With r2SCAN+rVV10, we obtain for NaBi2US6 (R3) an energy above hull of 52 meV/atom, a cohesive energy of 4.04 eV/atom, a density of 5.57 g/cm³ and a formation energy with spin-orbit coupling of -0.911 eV/atom.